Calculated properties

r²SCAN+rVV10 run on Ba1 Cl6 Sn2 (C2/m, #12) finished: EFG tensor eigenvalue Vzz for Ba = 3.18 ×10²¹ V/m², EFG asymmetry (Ba) = 0.02, magnitude of e²qQ/h at the Ba site = 18.1 MHz, highest zero-field quadrupole resonance frequency of the Ba nuclei = 9.07 MHz, EFG tensor eigenvalue Vzz for Sn = -14.0 ×10²¹ V/m², EFG asymmetry (Sn) = 0.03
r²SCAN+rVV10 run on As1 Sb1 Se3 (Pnma, #62) finished: EFG tensor eigenvalue Vzz for Sb = -17.8 ×10²¹ V/m², EFG asymmetry (Sb) = 0.19, magnitude of e²qQ/h at the Sb site = 234 MHz, highest zero-field quadrupole resonance frequency of the Sb nuclei = 69.6 MHz, EFG tensor eigenvalue Vzz for As = -1.76 ×10²¹ V/m², EFG asymmetry (As) = 0.05
r²SCAN run on Ba1 O9 Te1 W2 (P2₁, #4) finished: EFG tensor eigenvalue Vzz for Ba = 9.31 ×10²¹ V/m², EFG asymmetry (Ba) = 0.09, magnitude of e²qQ/h at the Ba site = 53.2 MHz, highest zero-field quadrupole resonance frequency of the Ba nuclei = 26.6 MHz, EFG tensor eigenvalue Vzz for Te = -45.6 ×10²¹ V/m², EFG asymmetry (Te) = 0.19
r²SCAN+rVV10 run on NaAuI2 (R-3m) finished: EFG tensor eigenvalue Vzz for Na = -0.066 ×10²¹ V/m², EFG asymmetry (Na) = 0.00, magnitude of e²qQ/h at the Na site = 0.166 MHz, highest zero-field quadrupole resonance frequency of the Na nuclei = 0.083 MHz, EFG tensor eigenvalue Vzz for I = 48.9 ×10²¹ V/m², EFG asymmetry (I) = 0.00